Simulation summary

F<sub>2</sub>FeO<sub>2</sub>Sr<sub>2</sub> in I4/mmm, -2.4% uniaxial strain parallel to [110]
functional: PET-OMat-S (machine-learned potential)
remark: without LO-TO splitting
ω<sub>max</sub>(Γ): 521 cm-1

NbRhCo2 in P4/mmm
functional: DFT (r2SCAN)
density of states within about 0.2 eV of the Fermi energy: 0.696 states/eV per atom
avg. Fermi velocity v<sub>F</sub>: 3.481 10⁵ m/s
intraband plasma frequency ω<sub>p</sub> (isotropic average): 4.806 eV
basal-plane Drude plasma energy ħω_p: 4.754 eV
Drude ħω_p (c-axis component): 4.907 eV
bulk resistivity × MFP, directional mean: 10.14 10⁻¹⁶ Ω m²

C<sub>4</sub>HfSiTi<sub>6</sub> in P-6m2
functional: r2SCAN+rVV10+SOC
density of states within about 0.4 eV of the Fermi energy: 0.430 states/eV per atom

TaNb6In in Pm-3
functional: DFT (PBEsol)
lowest Γ-point phonon frequency excluding acoustic modes (imaginary reported as negative): 88.87 cm-1
electron-phonon coupling constant λ: 0.451
electron mean free path λ (300 K): 2.711 nm